Computed values

HSE06 gives TeSO4 (Ima2, orthorhombic) a calculated Eg of 4.35 eV.

r2SCAN+rVV10 predicts that Cs2HgSnI4 (C2/m, monoclinic) has a mean Bader charge on cesium atoms of 0.80 e, a mean Bader charge on mercury atoms of -0.06 e, a mean Bader charge on tin atoms of 1.00 e and a mean Bader charge on iodine atoms of -0.64 e.